[r2SCAN] Sr₃Si₄ (P4₂/mnm): shear modulus G = 26.2 GPa, Young's modulus = 64.9 GPa, Poisson's ratio σ = 0.24, crystallographic density D_x = 3.28 g/cm^3, bulk modulus (K) = 41.1 GPa, universal anisotropy index A^U = 0.33